## Al4Sb3P [P-43m, No. 215], neutral Sb self-interstitial, vs. pure elements, 32 atoms/cell
DFT (PBEsol) results
defect formation enthalpy ΔHf: 2.78 eV

## CaMgS2 [R-3m, No. 166], In dopant on a Mg site, 1 out of 7
DFT (PBE) results
total spin magnetic moment of the cell: 1 Bohr magnetons
maximum atom-resolved spin moment: 0.239 Bohr magnetons

## Pb5CdS5Te [P1, No. 1]
DFT (PBE) results
unit-cell parameter a: 4.302 Å
cell length b: 7.350 Å
length of lattice vector c: 11.51 Å

## Ge7Si3 [Cm, No. 8], neutral vacant Ge site (site 7 of 7), 30-site supercell
DFT (PBE) results
average outward displacement of the defect's nearest neighbors: -0.405 Å
largest atomic shift in the host crystal: 0.482 Å

## 1T-titanium(IV) telluride, P dopant on a Te site, 1 out of 18
DFT-LDA results
remark: doubtful: it includes the strain energy of another functional's geometry
energy of substitution: 0.61 eV

## Ti4NbRu5 [P4/m, No. 83], Mo dopant on a Ti site, 1 out of 12
MACE-MPA-0 (machine-learned potential) results
energy of substitution: 2.24 eV

## In4Sb2AsP [P-42m, No. 111]
DFT (PBE) results
highest zone-center phonon frequency of the computed cell: 261.7 cm-1
energy relative to the composition-weighted average of In4AsP3 and In4Sb3As in their P-43m forms: 25.18 meV atom⁻¹

## tantalum iridium tetratelluride, Nb dopant on a Ta site in a sheet, x_Nb = 25%
LAK results
ionization energy: 4.45 eV